Computed values

compound; symmetry; theory; remark; result
La2Pt2Pb; P4/mbm; r2SCAN; -; cell volume per atom 25 Å³ per atom
LaTi6Rh3; No. 63; r2SCAN; -; magnetic moment per atom 0.0 μB per atom
⅓ F + ⅓ I + ⅓ OLi on Ge(111) at −2% strain; -; PBEsol; counted from the hydrogen-terminated face; additional surface stress -0.543 N/m
HS-Si(O)-S-Si-Cl dimer structure; -; VASP (PBE, initial state); -; Si 2p XPS shift of the right-hand atom 0.98 eV
Si: silicon with 1 As and 3 Si added, in charge state +2, structure e90fad; -; our DFT code (PBEsol); -; energy relative to the initial configuration 0.52 eV
Cs2CdSiO4; No. 82; HSE06; -; calculated smallest direct band-gap energy E_g,dir 4.70 eV
LiAc4AsTe4; R-3m; r2SCAN; -; magnetic moment per atom 0.0 μB per atom
TmCuGe(10-12) slab; No. 186; RPBE; -; "ΔE_H (RPBE) -0.90 eV; ΔE_C (RPBE) 2.24 eV; RPBE adsorption energy difference E_ads(H) − E_ads(C) -3.14 eV"
KBa2NbO5; No. 140; r2SCAN; -; magnetic moment per atom 0.0 μB per atom
In2PAs strained by +0.9% and capped with GaInP2, cation layer first; -; VASP (LAK); positive if it keeps its carrier in the second material; "VB offset -0.0581 eV; CB offset 0.280 eV"
Th3RhIr2Sn3; P3m1; r2SCAN; -; formation enthalpy -0.8 eV per atom
rock-salt LaP; No. 225; r2SCAN+rVV10; -; magnetic moment per atom 0.0 μB per atom
4H-SiC crystal grown in hydrogen (10^−1 bar, 1400 °C, anion share 0.9) with Al incorporated at 10^17.7 cm⁻³; -; VASP (PBEsol with hybrid band edges); hydrogen from H2 or its compound with the anion, whichever gives it the lower chemical potential; "log₁₀ of the free-hole density n_h in cm⁻³ 15.69; log10 of the compensating charge concentration in cm⁻³ 13.21; solute supersaturation Δμ -0.809 eV"
TlSnF3; No. 161; HSE06; -; calculated smallest direct band-gap energy E_g,dir 4.06 eV
Mo3P; I-42m; PBE; -; formation enthalpy -0.4 eV per atom
Sm2SeF4; R-3m; a learned potential, on slabs that it relaxed and DFT didn't; -; "area-weighted surface energy of the Wulff shape (MLIP-relaxed slabs, no DFT relaxation) 0.81 J/m^2; percentage area of the dominant form in the equilibrium habit, from slabs optimised with a machine-learned interatomic potential and not DFT 43 %; Wulff shape flatness (MLIP-relaxed slabs, no DFT relaxation) 1; Wulff shape elongation (MLIP-relaxed slabs, no DFT relaxation) 1.15; sphericity Ψ of the Wulff construction from slabs optimized with a machine-learned interatomic potential and not with DFT 0.93"